crystal  system  method  remark  result
BHCl adsorbate on W(110)  -  RPBE//rev-vdW-DF2  the same calculation in rev-vdW-DF2 missed its lab check  energy of formation from BH3(g), HCl(g) and H2(g) -2.52 eV
an isolated pair of neutral Cu and Rb atoms  lowest electronic state found, relative to the separate atoms  scalar-relativistic PBE0  not checked against measurements  interatomic potential at 1.2 Å 45.35 eV; interatomic potential at 1.3 Å 29.17 eV; interatomic potential at 1.4 Å 18.74 eV; interatomic potential at 1.5 Å 12.00 eV; interatomic potential at 1.6 Å 7.646 eV; interatomic potential at 1.8 Å 2.945 eV
surface reaction *HF → *F + *H on the Rh(111) surface already carrying 13.9 fluorine atoms per nm²  supercell area of 1.01 nm²  optB88-vdW//rev-vdW-DF2  the same calculation in rev-vdW-DF2 missed its lab check on clean surfaces' barriers; the top lies below the separated reactants or products  E_TS relative to the gas-phase reactant 2.25 eV; coverage-induced shift of the transition-state energy from its clean-surface value, both relative to the gas phase 1.88 eV
removal of one chlorine atom from an isolated MoCl3I molecule to leave MoCl2I  -  B2GP-PLYP-D3(BJ)//ωB97X-D3(BJ)  not checked against measurements  D_0 3.58 eV